tantalum nitride (TaN), (11-20)-oriented slab, about 7 Å thick, with Nb for the outermost Ta | HSE06 (remark: doubtful: this k-mesh is coarse for a metal) | work function Φ 3.99 eV
In₃Se₂S (Cm, no. 8), atomically thin sheet, 2 layers | LDA | valence band maximum below the vacuum level 5.80 eV
Bi₂CaBaS₄F₂, atomically thin sheet | LDA | E_vac − E_CBM 4.82 eV
Al₃Ga₂AsSb₄ (Cm, no. 8), neutral Ga interstitial (Gaᵢ), 30-atom cell, from the pure elements | SevenNet-l3i5 (machine-learned potential) | ΔEf 1.31 eV
GaAl2P3 (P3m1), (11-20) surface, 3.9 Å film | r²SCAN | valence band maximum below the vacuum level 6.16 eV
WMoTi₂C₂N₂ (Pm, no. 6) | HSE06 | calculated band gap 0.00 eV
PtSSe (P-3m1, no. 164), neutral interstitial H (Hᵢ), 24-atom cell, from the pure elements | LAK (remark: doubtful: it includes the strain energy of another functional's geometry) | ΔEf 1.06 eV
Al₄PAs₂Sb (R3m, no. 160), Si substituting for Sb (Si_{Sb}), 1 in 4 | PBEsol | unit-cell parameter a 4.020 Å | unit-cell edge length c 40.00 Å | average bond length at the dopant site (4 nearest neighbors) 2.421 Å | change in cell volume per atom -1.878 %
zinc chromite (ZnCr₂O₄) (I4₁/amd, no. 141), neutral Cr vacancy (V_{Cr}), 28-atom cell, from the pure elements | PBE | ΔEf 4.06 eV
Cd₄STe₂Se (Pmm2, no. 25) | LDA | K0 53 GPa
HfSSe (Cm, no. 8), atomically thin sheet, 1 layer | PBE+D3(BJ) (remark: doubtful) | electron band mass 0.37 m_0
germanium nitride (Ge₃N₄) (I-43d, no. 220), neutral N vacancy (V_{N}), 28-atom cell | PBE0 (remark: doubtful) | total magnetic moment per cell 0.250 Bohr magnetons | highest spin magnetic moment among all atomic sites 0.031 Bohr magnetons